| Compound | Symmetry | Case | experiment | Theory | Remark | Result |
|---|---|---|---|---|---|---|
| cubic In₆Al₂O | Fm3̄m | same cell size and shape as Sc₆Al₂O | - | DFT (r2SCAN) | - | B0 103 GPa |
| monoclinic Cu₂CdSiSe₂Te₂ | C2 | - | - | hybrid DFT (HSE06) | - | shortest Te–neighbor distance in the first coordination shell 2.524 Å; largest Te–ligand distance in the first coordination shell 2.830 Å |
| tetragonal LaNbVSi₂C | P4/mmm | at 15 GPa | - | DFT-PBEsol | - | volumetric change -7.859 % |
| trigonal praseodymium sesquioxide | P3̄m1 | biaxial ε∥ = -1.2%, (112̄0) plane | - | DFT-PBEsol | - | strain perpendicular to the (112̄0) plane 1.167 % |
| B4 zinc(II) oxide | - | - | density = 5.66 g/cm³ (300 K), a = 3.25, c = 5.19 Å (zincite) | DFT-PBEsol | - | ρ 5.697 g/cm³; ⟨dNN⟩ 1.973 Å; a-axis length 3.238 Å; unit cell dimension c 5.225 Å; average Zn-site bond length (4 nearest neighbors) 1.975 Å |
| orthorhombic BaSr₃O₃ | Imm2 | biaxially strained by +1% in the (001) plane, cell otherwise fixed | - | hybrid DFT (HSE06) | - | calculated minimum direct energy gap 0.604 eV |
| CSe | Pnma | at 1 GPa | - | PET-OMat-S+D3(BJ) (machine-learned potential) | doubtful: it relaxed to a cell whose proportions differ from the given one's by over 8% | mean atomic volume 22 Å³/atom |
| monoclinic Ti₂V₂Si₂C | Cm | at 9 GPa | - | DFT (r2SCAN) | - | largest Si–ligand distance in the first coordination shell 3.046 Å; volumetric change -5.258 % |